Simulation summary

compound & space group & system & functional & calculated band gap [eV] \\
\hline
trigonal La$_{2}$CN$_{2}$O$_{2}$ & P-3m1 & lattice fixed to that of Y$_{2}$CN$_{2}$O$_{2}$ & DD-PBE0 & 5.9 \\